Simulation summary

orthorhombic GeCu₂O₄ in Fddd, substitutional tungsten impurity at the germanium site, sublattice concentration 1/4; DFT (r2SCAN); net spin moment of the cell 0.000 μB; largest spin moment on one atom 0.561 μB
triclinic MgSb₂P₂O₁₀ in P1, substitutional carbon impurity at the phosphorus site (site 1 of 2), sublattice concentration 1/6; DFT (r2SCAN); net spin moment of the cell 1 μB; largest spin moment on one atom 0.168 μB
Mo2STe3 in P-6m2, neutral Mo-on-Te antisite (site 3 of 3), 36-atom cell; rVV10 (remark: doubtful); net spin moment of the cell 0.375 μB; largest spin moment on one atom 0.165 μB
InGa2N3 in Pmn21, Cd substituting for In, 1 in 4; DFT (r2SCAN) (remark: doubtful: the moment doesn't fit the electron count, so bands are partly filled on this k-mesh); net spin moment of the cell 0.511 μB; largest spin moment on one atom 0.141 μB
MgPt3O6 in Cmmm, Li substituting for Mg, 1 in 4; DFT (r2SCAN) (remark: doubtful); net spin moment of the cell 0.333 μB; largest spin moment on one atom 0.067 μB
rhombohedral Mg₂TeCl₂ in R3̄m, substitutional antimony impurity at the tellurium site, 14.3% Sb substitution; B3LYP (remark: doubtful); net spin moment of the cell 0.000 μB; largest spin moment on one atom 0.000 μB
X1-Lu₂SiO₅, substitutional hydrogen impurity at the oxygen site (site 2 of 5), sublattice concentration 1/20; DFT (PBEsol); net spin moment of the cell 1 μB; largest spin moment on one atom 0.078 μB
trigonal YMn₂O₆ (yttrium manganese oxide) in P3̄1m, substitutional vanadium impurity at the manganese site, sublattice concentration 1/6; hybrid DFT (HSE06); net spin moment of the cell 13 μB; largest spin moment on one atom 2.686 μB
BaLa2O4 in Cmcm, P substituting for O (next to 2 Ba and 2 La), 12.5% P; DFT (PBEsol) (remark: doubtful); net spin moment of the cell 0.143 μB; largest spin moment on one atom 0.093 μB
triclinic ordered Hf₀.₇₅Zr₀.₂₅S₀.₇₅Se₁.₂₅ in P1, substitutional bromine impurity at the selenium site (site 1 of 5), sublattice concentration 1/10; rev-vdW-DF2 (remark: doubtful); net spin moment of the cell 0.324 μB; largest spin moment on one atom 0.066 μB
rhombohedral GaS (gallium sulfide) in R3̄m, substitutional iron impurity at the sulfur site, sublattice concentration 1/26; DFT-LDA; net spin moment of the cell 2 μB
monoclinic MnBiSe₂I in C2/m, substitutional silicon impurity at the bismuth site, 16.7% Si substitution; r²SCAN0 (remark: not the ground state); net spin moment of the cell 29 μB; largest spin moment on one atom 4.603 μB
tetragonal AgAlSiS₄ in I4̄, substitutional nickel impurity at the aluminum site, sublattice concentration 1/5; DFT (PBEsol); net spin moment of the cell 3 μB; largest spin moment on one atom 1.270 μB
H6NC2OCl in P21/m, As substituting for C (next to 3 H), 1 in 8; rVV10; net spin moment of the cell 1 μB; largest spin moment on one atom 0.195 μB
tetragonal Ba₈AgAs₅ (barium silver arsenide) in I4̄, substitutional germanium impurity at the arsenic site (site 1 of 2), 10% Ge substitution; B1WC; net spin moment of the cell 1 μB
orthorhombic InVO₄ (indium vanadium oxide) in Pnc2, neutral vacant vanadium site, 24-atom host supercell; PBEsol+U; net spin moment of the cell 5 μB; largest spin moment on one atom 0.713 μB
YSc4AlN6 in Pm, neutral Sc vacancy (site 2 of 4), 24-atom cell; r²SCAN+D3(BJ) (remark: doubtful: the moment doesn't fit the electron count, so bands are partly filled on this k-mesh); net spin moment of the cell 1.777 μB; largest spin moment on one atom 0.329 μB
orthorhombic BaNb₂O₆ (barium niobium oxide) in Pbam, substitutional germanium impurity at the oxygen site (site 3 of 3), 8.33% Ge substitution; hybrid DFT (HSE06) (remark: doubtful); net spin moment of the cell 0.333 μB; largest spin moment on one atom 0.066 μB
orthorhombic RuAgCuO₄ (ruthenium silver copper oxide) in Imma, neutral vacant silver site, 28-atom host supercell; hybrid DFT (HSE06) (remark: doubtful); net spin moment of the cell 8.999 μB; largest spin moment on one atom 2.054 μB
monoclinic Ba₂P₇I in P2₁/m, substitutional selenium impurity at the phosphorus site (site 5 of 5), sublattice concentration 1/28; PBEsol+D3(BJ); net spin moment of the cell 1.001 μB; largest spin moment on one atom 0.145 μB
rhombohedral NaAcTe₂ (sodium actinium telluride) in R3̄m, neutral interstitial lithium, 28-atom host supercell; SCAN+rVV10 (remark: doubtful); net spin moment of the cell 0.245 μB; largest spin moment on one atom 0.023 μB
Ag2MnGeS4 in I-4, neutral Mn vacancy, 32-atom cell; WC; net spin moment of the cell 3.08 μB; largest spin moment on one atom 4.322 μB
CrF5 in Pbcm, Ta substituting for Cr, 1 in 4; optB88-vdW; net spin moment of the cell 3 μB; largest spin moment on one atom 0.932 μB
NiO2, F substituting for O in a sheet, 1 in 24; DFT (PBEsol); net spin moment of the cell 1 μB